DFT results

formula  symmetry  functional  bare intraband plasma frequency ħω_p [eV]  minimum unscreened ħω_p over polarizations [eV]  position of the lowest plasmon resonance [eV]  −ε′/ε″ (633 nm)  αs (opaque sample) [%]  visible transmittance T_vis at a film thickness of 10 nm [%]
Ca3Au4Zn4  Immm  r²SCAN  4.93  4.54  8.18  1.4  26  40
Ba2GeBi5  I4mm  r2SCAN+rVV10  3.30  1.68  10.81  0.16  43  23